DFT results

InGaZnO4 (amorphous), O atom (bonded to 1 In, 2 Ga and 1 Zn; 3.14 Å from the defect) at an O vacancy holding one H (charge +1; as H on metal; the missing O was bonded to 1 In, 1 Ga and 2 Zn; nearest metals Ga at 2.0 Å, Zn at 2.2 Å, Zn at 2.4 Å, In at 3.0 Å and Ga at 3.1 Å)
functional: HSE06 on r2SCAN geometries
remark: such values missed their lab check; a learned potential made the glass; the sign means little, as η is near 1
C_Q (e²qQ/h) of ¹⁷O: 2.03 MHz

Ga2O3 (amorphous), O atom (bonded to 3 Ga at 1.87 to 2.02 Å), defect-free, quenched sample 1
functional: LAK on r2SCAN geometries
remark: such values missed their lab check; a learned potential made the glass
C_Q (e²qQ/h) of ¹⁷O: 4.14 MHz

amorphous In-Ga-Zn-O (In:Ga:Zn = 4:2:3), O atom (bonded to 2 In and 2 Zn at 1.95 to 2.26 Å), defect-free, quenched sample 2
functional: r2SCAN with semicore states
remark: such values missed their lab check; a learned potential made the glass
C_Q (e²qQ/h) of ¹⁷O: -1.99 MHz

amorphous In-Ga-Zn-O (In:Ga:Zn = 1:1:2), O atom (bonded to 1 In and 2 Zn; 2.99 Å from the defect) at interstitial H (charge +1; as a hydroxyl; nearest metals Zn at 2.2 Å, Zn at 2.5 Å, In at 2.6 Å, In at 2.8 Å and In at 2.8 Å)
functional: HSE06 on r2SCAN geometries
remark: such values missed their lab check; a learned potential made the glass
C_Q (e²qQ/h) of ¹⁷O: 6.31 MHz

amorphous In-Zn-O with In:Zn = 1:3, O atom (of a hydroxyl; neighbours Zn at 2.04 Å (which has 5 O), Zn at 2.10 Å (4 O), In at 2.32 Å (6 O); H at 0.970 Å; 0.97 Å from the defect) at interstitial H (charge +1; as a hydroxyl; nearest metals Zn at 2.4 Å, Zn at 2.4 Å, Zn at 2.4 Å, In at 2.5 Å and In at 2.7 Å)
functional: HSE06 on r2SCAN geometries
remark: such values missed their lab check; a learned potential made the glass
C_Q (e²qQ/h) of ¹⁷O: -5.78 MHz
EFG asymmetry parameter η: 0.56

amorphous In-Ga-Zn-O (In:Ga:Zn = 2:1:3), O atom (bonded to 1 In, 2 Ga and 1 Zn; 2.77 Å from the defect) at an O vacancy holding one H (charge +1; as H on metal; the missing O was bonded to 2 In and 1 Zn; nearest metals Zn at 1.8 Å, In at 2.0 Å, In at 2.3 Å, In at 3.3 Å and Zn at 3.5 Å)
functional: LAK on r2SCAN geometries
remark: such values missed their lab check; a learned potential made the glass
C_Q (e²qQ/h) of ¹⁷O: 4.04 MHz